Calculated properties

Crystal & System & Theory & Remark & Result \\
\hline
NMe3 adsorbed on amorphous SiO2 with 4.1 OH per nm² & coverage 0.69 per nm², reacted: C3H10N (with H from the surface, unbound) & ωB97M-V//r²SCAN+rVV10 & the same calculation in r2SCAN+rVV10 missed its lab check; one small patch, and a learned potential made the glass; the surface is metastable, as it has a lower form; other products may be lower & reactive adsorption energy E_ads vs. gas-phase adsorbate (more negative = stronger binding) -1.17 eV \\
hexagonal GaN & Auᵢ center & HSE06 hybrid DFT & a lower state may be missing; spin-orbit coupling matters here, and is left out; less sure for a partly filled d or f shell; the host's gap may be too narrow; this method missed its lab check & (0/+) charge transition level above the VBM 3.18 eV; (0/+) charge transition level below the CBM 0.03 eV \\
amorphous In-Ga-Zn oxide (In:Ga:Zn = 4:2:3) & Zn atom (bonded to 4 O; 2.72 Å from the defect) at an O vacancy holding one H (charge -1; as H on metal; the missing O was bonded to 3 In; nearest metals In at 1.4 Å, In at 2.1 Å, In at 2.3 Å, Zn at 2.9 Å and Zn at 3.3 Å) & r2SCAN meta-GGA & not checked against measurements; a learned potential made the glass; it may ionize in a larger cell; metals trap two of the electrons, and in HSE06 such forms are almost never as stable as charge +1; without the cell's charged background, about 0.2 eV higher per unit of positive charge; with the core hole its sign may differ & initial-state Zn 1s core-level binding energy shift relative to the Zn average in the defect-free film 0.02 eV; initial-state Zn 1s core-level binding energy shift relative to the same atom in the defect-free structure 0.13 eV \\
interstitial H near the interface of amorphous SiO2 on amorphous InGaZnO4 (model 2) & 5.1 Å into the amorphous InGaZnO4 from interface 2, bonded to 1 O at charge +1, bonded to 1 Ga at charge -1 & HSE06 hybrid DFT & one site in one model & net spin magnetic moment in charge state -1 0.00 Bohr magnetons; nearest-neighbor distance of the H atom, to Ga, charge state -1 1.597 Å; IAO partial charge on H (charge state -1) -0.19 e \\